Crystal	System	Method	Result
wurtzite GaN with Y on 8.33% of the cation sites	(0001) film at -1% biaxial strain, one quasi-random Ga44Y4N48 cell, uniform polarization reversal through the layered hexagonal structure	DFT-LDA	ferroelectric polarization Ps along c, half of the total reversal 2P_s 134.1 μC/cm2
wurtzite GaN doped with 8.33% Sc on the cation sites	biaxially strained (+3%) (0001) film, single Ga44Sc4N48 SQS, coherent polarization reversal through the layered hexagonal phase	r2SCAN+rVV10	ferroelectric polarization Ps along c, half of the total reversal 2P_s 118.6 μC/cm2; mean anion displacement between the two polarization states, relative to the cations 1.152 Å; effective charge per anion over the polarization reversal path -3.09 e
wurtzite AlN doped with 50% Sc on the cation sites	biaxially strained (+2%) (0001) film, single Al24Sc24N48 SQS, coherent polarization reversal through the layered hexagonal phase	DFT (r2SCAN)	ferroelectric polarization Ps along c, half of the total reversal 2P_s 60.6 μC/cm2
wurtzite AlN doped with 33.3% Gd on the cation sites	biaxially strained (+1%) (0001) film, single Al32Gd16N48 SQS, coherent polarization reversal through the layered hexagonal phase	DFT-LDA	ferroelectric polarization Ps along c, half of the total reversal 2P_s 102.9 μC/cm2
wurtzite GaN doped with 8.33% B on the cation sites	biaxially strained (0%) (0001) film, single Ga44B4N48 SQS, coherent polarization reversal through the layered hexagonal phase	r2SCAN+rVV10	ferroelectric polarization Ps along c, half of the total reversal 2P_s 138.3 μC/cm2; mean anion displacement between the two polarization states, relative to the cations 1.253 Å; effective charge per anion over the polarization reversal path -2.97 e
w-GaN:(Zn,O) with Zn substituting 2.08% of cations and O substituting 2.08% of anions	zero external stress, single Ga47ZnN47O SQS cell, concerted ferroelectric switching via layered hexagonal geometry	DFT (r2SCAN)	ferroelectric polarization Ps along c, half of the total reversal 2P_s 132.4 μC/cm2
wurtzite Ga0.75Sc0.25N with charge-compensating vacancies on 2.08% of cation sites and 2.08% of N sites	zero external stress, single Ga35Sc12N47 SQS cell, concerted ferroelectric switching via layered hexagonal geometry	r2SCAN+rVV10	ferroelectric polarization Ps along c, half of the total reversal 2P_s 112.5 μC/cm2; mean anion displacement between the two polarization states, relative to the cations 1.153 Å; effective charge per anion over the polarization reversal path -3.00 e
wurtzite Ga0.75Sc0.25N doped with 4.17% Gd on the cation sites	zero external stress, single Ga34Sc12Gd2N48 SQS cell, concerted ferroelectric switching via layered hexagonal geometry	r2SCAN+rVV10	ferroelectric polarization Ps along c, half of the total reversal 2P_s 117.6 μC/cm2; mean anion displacement between the two polarization states, relative to the cations 1.198 Å; effective charge per anion over the polarization reversal path -3.00 e
wurtzite AlN doped with 33.3% Sc on the cation sites	biaxially strained (+3%) (0001) film, single Al32Sc16N48 SQS, coherent polarization reversal through the layered hexagonal phase	DFT (PBEsol)	ferroelectric polarization Ps along c, half of the total reversal 2P_s 79.5 μC/cm2
wurtzite Al0.75Sc0.25N doped with 8.33% Ga on the cation sites	zero external stress, single Al32Sc12Ga4N48 SQS cell, concerted ferroelectric switching via layered hexagonal geometry	r2SCAN+rVV10	ferroelectric polarization Ps along c, half of the total reversal 2P_s 118.1 μC/cm2; mean anion displacement between the two polarization states, relative to the cations 1.111 Å; effective charge per anion over the polarization reversal path -3.00 e
wurtzite AlN doped with 16.7% Y on the cation sites	biaxially strained (+3%) (0001) film, single Al40Y8N48 SQS, coherent polarization reversal through the layered hexagonal phase	DFT (r2SCAN)	ferroelectric polarization Ps along c, half of the total reversal 2P_s 104.9 μC/cm2
wurtzite AlN with Sc on 27.1% of the cation sites	stress-free, one quasi-random Al35Sc13N48 cell, uniform polarization reversal through the layered hexagonal structure	DFT (PBEsol)	ferroelectric polarization Ps along c, half of the total reversal 2P_s 114.7 μC/cm2
wurtzite GaN with Sc on 50% of the cation sites	(0001) film at -3% biaxial strain, one quasi-random Ga24Sc24N48 cell, uniform polarization reversal through the layered hexagonal structure	DFT-LDA	ferroelectric polarization Ps along c, half of the total reversal 2P_s 121.5 μC/cm2
wurtzite GaN doped with 33.3% Y on the cation sites	biaxially strained (+1%) (0001) film, single Ga32Y16N48 SQS, coherent polarization reversal through the layered hexagonal phase	DFT (r2SCAN)	ferroelectric polarization Ps along c, half of the total reversal 2P_s 100.8 μC/cm2
wurtzite GaN doped with 41.7% Sc on the cation sites	biaxially strained (+3%) (0001) film, single Ga28Sc20N48 SQS, coherent polarization reversal through the layered hexagonal phase	DFT (r2SCAN)	ferroelectric polarization Ps along c, half of the total reversal 2P_s 92.1 μC/cm2
wurtzite Ga0.75Sc0.25N doped with 16.7% Al on the cation sites	zero external stress, single Ga28Sc12Al8N48 SQS cell, concerted ferroelectric switching via layered hexagonal geometry	r2SCAN+rVV10	ferroelectric polarization Ps along c, half of the total reversal 2P_s 120.6 μC/cm2; mean anion displacement between the two polarization states, relative to the cations 1.186 Å; effective charge per anion over the polarization reversal path -3.00 e
wurtzite ZnO	(0001) film at +2% biaxial strain, uniform polarization reversal through the layered hexagonal structure	DFT (PBEsol)	ferroelectric polarization Ps along c, half of the total reversal 2P_s 77.3 μC/cm2
wurtzite GaN doped with 41.7% Sc on the cation sites	zero external stress, single Ga28Sc20N48 SQS cell, concerted ferroelectric switching via layered hexagonal geometry	DFT (PBEsol)	ferroelectric polarization Ps along c, half of the total reversal 2P_s 111.7 μC/cm2
wurtzite AlN doped with 8.33% Sc on the cation sites	biaxially strained (0%) (0001) film, single Al44Sc4N48 SQS, coherent polarization reversal through the layered hexagonal phase	DFT (PBEsol)	ferroelectric polarization Ps along c, half of the total reversal 2P_s 128.2 μC/cm2
wurtzite ZnO doped with 33.3% Mg on the cation sites	biaxially strained (0%) (0001) film, single Zn32Mg16O48 SQS, coherent polarization reversal through the layered hexagonal phase	DFT-LDA	ferroelectric polarization Ps along c, half of the total reversal 2P_s 84.8 μC/cm2
wurtzite AlN doped with 41.7% Sc on the cation sites	biaxially strained (-3%) (0001) film, single Al28Sc20N48 SQS, coherent polarization reversal through the layered hexagonal phase	DFT (PBEsol)	ferroelectric polarization Ps along c, half of the total reversal 2P_s 121.3 μC/cm2
wurtzite ZnO doped with 8.33% Mg on the cation sites	zero external stress, single Zn44Mg4O48 SQS cell, concerted ferroelectric switching via layered hexagonal geometry	DFT-LDA	ferroelectric polarization Ps along c, half of the total reversal 2P_s 87.6 μC/cm2
Mg-doped wurtzite ZnO (50% of cations replaced), dopants in full columns along [0001]	σ = 0, Zn24Mg24O48 cell, uniform +P → layered hexagonal → −P switching	DFT (r2SCAN)	ferroelectric polarization Ps along c, half of the total reversal 2P_s 80.6 μC/cm2
wurtzite Al0.67Sc0.33N with compensating vacancies on 2.08% of the cation sites and compensating vacancies on 2.08% of the N sites	stress-free, one quasi-random Al31Sc16N47 cell, uniform polarization reversal through the layered hexagonal structure	DFT-LDA	ferroelectric polarization Ps along c, half of the total reversal 2P_s 93.9 μC/cm2